DFT results

HSE06 + SOC run on orthorhombic GeS finished: intrinsic Seebeck coefficient at 900 K = -439 μV K⁻¹